{"compound": "β-Ga2O3", "system": "Li-Li pair (Li_Ga–Li_Ga), charge -1, spin 1/2, on the Ga site with 4 O at a mean 1.84 Å and the Ga site with 4 O at a mean 1.84 Å, about C2 symmetry, nucleus: Ga with 6 O at 1.94 to 2.10 Å, 1.94 Å from the atom with the most spin, mean of 2 alike", "method": "hybrid DFT (HSE06)", "remark": "the isotropic part lacks core polarization", "A_iso(⁶⁹Ga) [MHz]": -48.5, "Ga-69 dipolar hyperfine constant A_dip (A∥ = A_iso + 2A_dip) [MHz]": 0.49}
{"compound": "GaN", "system": "Be-B pair (Be_i–B_Ga), charge +1, spin 1/2, about Cs symmetry, nucleus: Ga with 4 N at 1.94 to 2.04 Å, 3.29 Å from the atom with the most spin", "method": "r2SCAN on HSE06 geometries", "remark": "this charge is never the stable one; the isotropic part lacks core polarization; in a test radical the isotropic part was over 25% off the all-electron value", "A_iso(⁶⁹Ga) [MHz]": 368, "Ga-69 dipolar hyperfine constant A_dip (A∥ = A_iso + 2A_dip) [MHz]": 10.9}
{"compound": "zinc-blende GaAs", "space_group": "F-43m", "system": "interstitial Ta, charge +1, spin 1, about C3v symmetry, nucleus: Ga with 4 As at 2.39 to 2.61 Å and 1 Ta at 2.52 Å, 2.52 Å from the atom with the most spin", "method": "hybrid DFT (HSE06)", "remark": "the isotropic part lacks core polarization", "A_iso(⁶⁹Ga) [MHz]": -129, "Ga-69 dipolar hyperfine constant A_dip (A∥ = A_iso + 2A_dip) [MHz]": -0.17}